* CrNbCN (space group R3m, #160): GGA-PBE net magnetic moment 0.47 μB/atom